amorphous In-Ga-Zn oxide (In:Ga:Zn = 1:3:6), Zn atom (bonded to 3 O and 1 H; to 4 O without the defect; 1.85 Å from the defect) at interstitial H (charge -1; as H on metal; nearest metals Zn at 1.6 Å, Zn at 1.8 Å, Ga at 2.5 Å, Zn at 3.1 Å and In at 3.2 Å) by DFT-r2SCAN (remark: not checked against measurements; a learned potential made the glass; usually not the lowest form at this charge; without the cell's charged background, about 0.2 eV higher per unit of positive charge; with the core hole its sign may differ) → initial-state Zn 1s binding energy relative to the average for zinc in the defect-free film 0.36 eV, initial-state zinc 1s core-electron binding energy minus that of the same atom without the defect 0.11 eV
amorphous Ga-Zn-O with Ga:Zn = 1:2, Zn atom (bonded to 4 O; 3.21 Å from the defect) at an O vacancy holding one H (charge -1; as H on metal; the missing O was bonded to 4 Zn; nearest metals Zn at 1.8 Å, Zn at 1.8 Å, Zn at 2.0 Å, Zn at 2.2 Å and Ga at 3.1 Å) by DFT-r2SCAN (remark: not checked against measurements; a learned potential made the glass; it may ionize in a larger cell; metals trap two of the electrons, and in HSE06 such forms are almost never as stable as charge +1; without the cell's charged background, about 0.2 eV higher per unit of positive charge; with the core hole its sign may differ) → initial-state Zn 1s binding energy relative to the average for zinc in the defect-free film 0.15 eV, initial-state zinc 1s core-electron binding energy minus that of the same atom without the defect -0.02 eV
amorphous In-Zn oxide (In:Zn = 1:2), Zn atom (bonded to 4 O; to 5 O without the defect; 3.73 Å from the defect) at an O vacancy (charge 0; the missing O was bonded to 3 In and 2 Zn; nearest metals Zn at 1.6 Å, In at 1.9 Å, In at 2.4 Å, Zn at 2.4 Å and In at 2.7 Å) by DFT-r2SCAN (remark: not checked against measurements; a learned potential made the glass; includes a lasting rearrangement of the glass; with the core hole its sign may differ) → initial-state Zn 1s binding energy relative to the average for zinc in the defect-free film -0.10 eV, initial-state zinc 1s core-electron binding energy minus that of the same atom without the defect -0.02 eV
amorphous InGaZnO4 of low density (4.75 g/cm³), Zn atom (bonded to 4 O; 2.43 Å from the defect) at an O vacancy holding one H (charge -1; as H on metal; the missing O was bonded to 2 In, 1 Ga and 1 Zn; nearest metals In at 1.7 Å, Ga at 2.0 Å, In at 2.4 Å, Zn at 2.7 Å and Zn at 3.4 Å) by DFT-r2SCAN (remark: not checked against measurements; a learned potential made the glass; it may ionize in a larger cell; metals trap two of the electrons, and in HSE06 such forms are almost never as stable as charge +1; without the cell's charged background, about 0.2 eV higher per unit of positive charge; with the core hole its sign may differ) → initial-state Zn 1s binding energy relative to the average for zinc in the defect-free film 0.01 eV, initial-state zinc 1s core-electron binding energy minus that of the same atom without the defect 0.15 eV